Computed values

## Lu-substituted GaN in the layered hexagonal phase, kept flat, with Lu at 16.7% cation-site occupancy, in-plane lattice fixed to that of wurtzite (0001) at +3% biaxial strain, one Ga40Lu8N48 special quasirandom structure
r²SCAN+rVV10 results
average QTAIM atomic charge of Ga: 1.68 e
average QTAIM atomic charge of Lu: 1.96 e
average QTAIM atomic charge of N: -1.72 e

## B-substituted Ga0.75Sc0.25N in the layered hexagonal phase, kept flat, with B at 4.17% cation-site occupancy, zero stress, one Ga34Sc12B2N48 special quasirandom structure (SQS)
r²SCAN+rVV10 results
average QTAIM atomic charge of Ga: 1.67 e
average QTAIM atomic charge of Sc: 1.90 e
average QTAIM atomic charge of B: 2.25 e
average QTAIM atomic charge of N: -1.75 e